Ti-site-substituted SrTiO₃ in the perovskite structure (1 Zr per 4 f.u.), film orientation: (110), biaxial strain: +2%, SG: P1, axes: pseudocubic, a ≤ b by r²SCAN+rVV10 (remark: this method missed its lab check; for one orientation of the dopants; the cell is polar, so this may be a frozen ferroelectric's response; r2SCAN+rVV10 missed a lab check of how strain shifts anatase's soft mode; omits the quantum motion that keeps real SrTiO3 non-polar) → wavenumber of the soft transverse optical phonon polarised along a 45 cm^-1, ω_soft (E ∥ b) 160 cm^-1, frequency of the soft mode polarized along c 271 cm^-1, soft-mode dielectric strength normalised to the sum over all polar phonons (E ∥ a) 0.22, soft-mode fraction of the ionic dielectric constant along b 0.12, soft-mode fraction of the ionic dielectric constant along c 0.26
anatase-phase TiO₂ with 1 Ti replaced by Sc and 1 O replaced by F in a cell of 16 formula units, lowest-energy configuration found, zero stress, space group Pmm2, ideal anatase axes a ≤ b by r²SCAN+rVV10 (remark: this method missed its lab check) → wavenumber of the soft transverse optical phonon polarised along a 248 cm^-1, ω_soft (E ∥ b) 97 cm^-1, frequency of the soft mode polarized along c 323 cm^-1, soft-mode dielectric strength normalised to the sum over all polar phonons (E ∥ a) 0.61, soft-mode fraction of the ionic dielectric constant along b 0.10, soft-mode fraction of the ionic dielectric constant along c 0.39
anatase TiO₂ co-doped with 2 In and 1 Mo on Ti sites per 8 formula units, energetically preferred among sampled configurations, mechanically free, P1 structure, axes a ≤ b of the anatase parent cell by r²SCAN+rVV10 (remark: this method missed its lab check; the cell is polar, so this may be a frozen ferroelectric's response) → wavenumber of the soft transverse optical phonon polarised along a 153 cm^-1, ω_soft (E ∥ b) 48 cm^-1, frequency of the soft mode polarized along c 380 cm^-1, soft-mode dielectric strength normalised to the sum over all polar phonons (E ∥ a) 0.10, soft-mode fraction of the ionic dielectric constant along b 0.14, soft-mode fraction of the ionic dielectric constant along c 0.19
Sr₅Ti₄O₁₃ in the Ruddlesden-Popper structure, (001) film at -1% biaxial strain, space group Ccce, the ideal Ruddlesden-Popper cell's axes a ≤ b by LDA (remark: the same calculation in r2SCAN+rVV10 missed its lab check; r2SCAN+rVV10 missed a lab check of how strain shifts anatase's soft mode) → wavenumber of the soft transverse optical phonon polarised along a 122 cm^-1, ω_soft (E ∥ b) 122 cm^-1, frequency of the soft mode polarized along c 190 cm^-1, soft-mode dielectric strength normalised to the sum over all polar phonons (E ∥ a) 0.13, soft-mode fraction of the ionic dielectric constant along b 0.13, soft-mode fraction of the ionic dielectric constant along c 0.22
perovskite-type SrTiO₃, P1 phase in a (110) film epitaxially constrained to the SrMoO₃ lattice, referred to pseudocubic axes a ≤ b by PBEsol (remark: the same calculation in r2SCAN+rVV10 missed its lab check; the cell is polar, so this may be a frozen ferroelectric's response; r2SCAN+rVV10 missed a lab check of how strain shifts anatase's soft mode; omits the quantum motion that keeps real SrTiO3 non-polar) → wavenumber of the soft transverse optical phonon polarised along a 99 cm^-1, ω_soft (E ∥ b) 99 cm^-1, frequency of the soft mode polarized along c 46 cm^-1, soft-mode dielectric strength normalised to the sum over all polar phonons (E ∥ a) 0.18, soft-mode fraction of the ionic dielectric constant along b 0.13, soft-mode fraction of the ionic dielectric constant along c 0.32
TiO₂ in the rutile structure with Ga on 1 of the Ti sites and H on 1 of the interstitial sites in 16 formula units, space group P1, lowest-energy configuration sampled, fully relaxed at zero pressure, a ≤ b in the parent rutile frame by LDA (remark: the same calculation in r2SCAN+rVV10 missed its lab check; the rutile cell can't hold a distortion that may lower it; undoped rutile TiO2 comes out much too soft) → wavenumber of the soft transverse optical phonon polarised along a 165 cm^-1, ω_soft (E ∥ b) 75 cm^-1, frequency of the soft mode polarized along c 81 cm^-1, soft-mode dielectric strength normalised to the sum over all polar phonons (E ∥ a) 0.18, soft-mode fraction of the ionic dielectric constant along b 0.15, soft-mode fraction of the ionic dielectric constant along c 0.18
rutile TiO2, (100) film clamped to the lattice of MoO2, space group C2, the ideal rutile cell's axes by r²SCAN+rVV10 (remark: this method missed its lab check; r2SCAN+rVV10 missed a lab check of how strain shifts anatase's soft mode; undoped rutile TiO2 comes out much too soft) → wavenumber of the soft transverse optical phonon polarised along a 165 cm^-1, ω_soft (E ∥ b) 126 cm^-1, frequency of the soft mode polarized along c 189 cm^-1, soft-mode dielectric strength normalised to the sum over all polar phonons (E ∥ a) 0.42, soft-mode fraction of the ionic dielectric constant along b 0.22, soft-mode fraction of the ionic dielectric constant along c 0.96
Ca₃Zr₂O₇ in the Ruddlesden-Popper structure, (001) film at -2% biaxial strain, space group Cmc21, the ideal Ruddlesden-Popper cell's axes a ≤ b by r²SCAN+rVV10 (remark: this method missed its lab check; r2SCAN+rVV10 missed a lab check of how strain shifts anatase's soft mode) → wavenumber of the soft transverse optical phonon polarised along a 99 cm^-1, ω_soft (E ∥ b) 99 cm^-1, frequency of the soft mode polarized along c 87 cm^-1, soft-mode dielectric strength normalised to the sum over all polar phonons (E ∥ a) 0.17, soft-mode fraction of the ionic dielectric constant along b 0.17, soft-mode fraction of the ionic dielectric constant along c 0.37
Ti-site-substituted SrTiO₃ in the perovskite structure (7 Sn per 8 f.u.), single SQS, zero stress, space group P1̄, pseudocubic axes a ≤ b ≤ c by PBEsol (remark: the same calculation in r2SCAN+rVV10 missed its lab check; omits the quantum motion that keeps real SrTiO3 non-polar) → wavenumber of the soft transverse optical phonon polarised along a 143 cm^-1, ω_soft (E ∥ b) 147 cm^-1, frequency of the soft mode polarized along c 238 cm^-1, soft-mode dielectric strength normalised to the sum over all polar phonons (E ∥ a) 0.15, soft-mode fraction of the ionic dielectric constant along b 0.09, soft-mode fraction of the ionic dielectric constant along c 0.12
rutile-type TiO₂ with 1 Ba and 2 Ta substituted on the Ti sublattice per 8-formula-unit cell, lowest-energy configuration found, relaxed to zero stress, space group Cm, parent rutile axes with a ≤ b by r²SCAN+rVV10 (remark: this method missed its lab check; the rutile cell is probably only metastable; the rutile cell is partly reconstructed; undoped rutile TiO2 comes out much too soft) → wavenumber of the soft transverse optical phonon polarised along a 264 cm^-1, ω_soft (E ∥ b) 264 cm^-1, frequency of the soft mode polarized along c 91 cm^-1, soft-mode dielectric strength normalised to the sum over all polar phonons (E ∥ a) 0.14, soft-mode fraction of the ionic dielectric constant along b 0.14, soft-mode fraction of the ionic dielectric constant along c 0.15
perovskite-type LaAlO₃, coherently strained (001) film, biaxial ε_∥ = -2%, I4/mcm symmetry, referred to pseudocubic axes with b ≥ a by r²SCAN+rVV10 (remark: this method missed its lab check; r2SCAN+rVV10 missed a lab check of how strain shifts anatase's soft mode) → wavenumber of the soft transverse optical phonon polarised along a 196 cm^-1, ω_soft (E ∥ b) 196 cm^-1, frequency of the soft mode polarized along c 189 cm^-1, soft-mode dielectric strength normalised to the sum over all polar phonons (E ∥ a) 0.76, soft-mode fraction of the ionic dielectric constant along b 0.76, soft-mode fraction of the ionic dielectric constant along c 0.78
perovskite (SrTiO₃)_4 cell with Bi occupying 1 and Li occupying 1 of the Sr positions, lowest-energy configuration found, zero stress, space group Pm, pseudocubic axes with a ≤ b ≤ c by PBEsol (remark: the same calculation in r2SCAN+rVV10 missed its lab check; the cell is polar, so this may be a frozen ferroelectric's response; omits the quantum motion that keeps real SrTiO3 non-polar) → wavenumber of the soft transverse optical phonon polarised along a 88 cm^-1, ω_soft (E ∥ b) 82 cm^-1, frequency of the soft mode polarized along c 82 cm^-1, soft-mode dielectric strength normalised to the sum over all polar phonons (E ∥ a) 0.20, soft-mode fraction of the ionic dielectric constant along b 0.21, soft-mode fraction of the ionic dielectric constant along c 0.24
(Al + V)-doped rutile TiO₂ (16-f.u. cell, Ti sites substituted with 1 Al and 1 V), lowest-energy configuration found, relaxed to zero stress, space group Cm, parent rutile axes with a ≤ b by PBEsol (remark: the same calculation in r2SCAN+rVV10 missed its lab check; the cell is polar, so this may be a frozen ferroelectric's response; undoped rutile TiO2 comes out much too soft) → wavenumber of the soft transverse optical phonon polarised along a 71 cm^-1, ω_soft (E ∥ b) 71 cm^-1, frequency of the soft mode polarized along c 69 cm^-1, soft-mode dielectric strength normalised to the sum over all polar phonons (E ∥ a) 0.46, soft-mode fraction of the ionic dielectric constant along b 0.46, soft-mode fraction of the ionic dielectric constant along c 0.47
rutile TiO2 with 1 Al for Ti and 1 Ta for Ti in 8 formula units, lowest arrangement found, (101) film clamped to the lattice of SnO2, space group P1, the ideal rutile cell's axes by LDA (remark: the same calculation in r2SCAN+rVV10 missed its lab check; for one orientation of the dopants; r2SCAN+rVV10 missed a lab check of how strain shifts anatase's soft mode; undoped rutile TiO2 comes out much too soft) → wavenumber of the soft transverse optical phonon polarised along a 44 cm^-1, ω_soft (E ∥ b) 44 cm^-1, frequency of the soft mode polarized along c 117 cm^-1, soft-mode dielectric strength normalised to the sum over all polar phonons (E ∥ a) 0.50, soft-mode fraction of the ionic dielectric constant along b 0.18, soft-mode fraction of the ionic dielectric constant along c 0.19
perovskite-type LaScO₃, (001)-oriented film under 0% biaxial strain, Pnma phase, pseudocubic axes with a ≤ b by PBEsol (remark: the same calculation in r2SCAN+rVV10 missed its lab check; r2SCAN+rVV10 missed a lab check of how strain shifts anatase's soft mode) → wavenumber of the soft transverse optical phonon polarised along a 155 cm^-1, ω_soft (E ∥ b) 134 cm^-1, frequency of the soft mode polarized along c 155 cm^-1, soft-mode dielectric strength normalised to the sum over all polar phonons (E ∥ a) 0.30, soft-mode fraction of the ionic dielectric constant along b 0.60, soft-mode fraction of the ionic dielectric constant along c 0.30
Be-alloyed rock-salt MgO containing 1 Be in place of Mg per 16 formula units, (001) film, -2% biaxial epitaxial strain, Cm phase, a_pc ≤ b_pc by LDA (remark: the same calculation in r2SCAN+rVV10 missed its lab check; r2SCAN+rVV10 missed a lab check of how strain shifts anatase's soft mode) → wavenumber of the soft transverse optical phonon polarised along a 183 cm^-1, ω_soft (E ∥ b) 183 cm^-1, frequency of the soft mode polarized along c 358 cm^-1, soft-mode dielectric strength normalised to the sum over all polar phonons (E ∥ a) 0.14, soft-mode fraction of the ionic dielectric constant along b 0.14, soft-mode fraction of the ionic dielectric constant along c 0.60